DFT results

According to r2SCAN, an O atom (neighbours Zn at 1.96 Å (which has 4 O), In at 2.07 Å (5 O), In at 2.12 Å (5 O); 2.57 Å from the defect) at interstitial H (charge -1; as H on metal; nearest metals Zn at 1.7 Å, In at 1.8 Å, Zn at 2.7 Å, Zn at 2.8 Å and Zn at 2.8 Å) in a-InZnO (In:Zn = 1:1) (remark: not checked against measurements; a learned potential made the glass; usually not the lowest form at this charge; without the cell's charged background, about 0.2 eV higher per unit of positive charge; with the core hole its sign may differ) has an initial-state ΔBE(O 1s) vs. the O mean in the defect-free film of -0.15 eV and an initial-state ΔBE(O 1s) vs. the same atom without the defect of -0.59 eV. At the r2SCAN level, an O atom (bonded to 3 In; 2.94 Å from the defect) at an O vacancy (charge 0; the missing O was bonded to 3 In and 1 Zn; nearest metals Zn at 1.7 Å, In at 1.8 Å, In at 2.6 Å, In at 3.1 Å and In at 3.3 Å) in a-InGaZnO4 (cooling rate 3 K/ps) (remark: not checked against measurements; a learned potential made the glass; with the core hole its sign may differ) shows an initial-state ΔBE(O 1s) vs. the O mean in the defect-free film of -0.58 eV and an initial-state ΔBE(O 1s) vs. the same atom without the defect of -0.06 eV. According to r2SCAN, an O atom (bonded to 3 In and 1 Ga; 3.91 Å from the defect) at interstitial H (charge -1; as a hydroxyl; nearest metals In at 2.4 Å, In at 2.6 Å, In at 2.7 Å, In at 2.8 Å and Ga at 3.1 Å) in a-InGaO (In:Ga = 2:1) (remark: not checked against measurements; a learned potential made the glass; metals trap two of the electrons, and in HSE06 such forms are almost never as stable as charge +1; without the cell's charged background, about 0.2 eV higher per unit of positive charge; with the core hole its sign may differ) has an initial-state ΔBE(O 1s) vs. the O mean in the defect-free film of 0.85 eV and an initial-state ΔBE(O 1s) vs. the same atom without the defect of 0.18 eV. According to r2SCAN, interstitial H (charge +1) in amorphous multicomponent oxide with In, Ga and Zn cations in a mole ratio of 1:3:2 (remark: not checked against measurements; a learned potential made the glass; without the cell's charged background, about 0.2 eV higher per unit of positive charge; with the core hole its sign may differ) has an initial-state O 1s binding energy shift (averaged over non-hydroxyl O within 4 Å of the defect, relative to the same atoms in the defect-free structure, mean of 21 sites) of 0.13 eV, a defect-induced change in the average initial-state 1s binding energy of the same non-hydroxyl oxygen atoms within 4 Å of the defect (minimum across 21 sites) of -0.02 eV and an initial-state ΔEB(O 1s) (mean for non-hydroxyl O within 4 Å of the defect, referenced to the same atoms in the defect-free cell, highest of 21 sites) of 0.22 eV.